r2SCAN+rVV10 gives a free-standing (011) film of 5 cation layers cut from polar orthorhombic (Pmn21) HfO2 (indexed on a 3.4 × 5.1 × 3.8 Å cell, with 1 HF taken up on each face per 43 Å² cell, faces named by its polarization as cut) (remark: not checked against measurements; the film left that phase as it relaxed, and what it became depends on the search) a mean bond distance to the cations for 2-coordinate OH on the negatively polarised face of 2.14 Å and a mean atoms-in-molecules (AIM) charge of OH shared by 2 cations on the negatively poled face of -0.66 e.